r2SCAN meta-GGA predicts that rhombohedral TlBa$_4$InTa$_2$O$_{12}$ (R$\bar{3}$) has a volume of 15 Å^3/atom.

Measurements on Li2MoO4 (R-3) find a density of 3.03 g/cm³ (single crystal). r²SCAN+U+rVV10 predicts that spinel Li$_2$MoO$_4$ has a crystal density of 3.93 g/cm^3.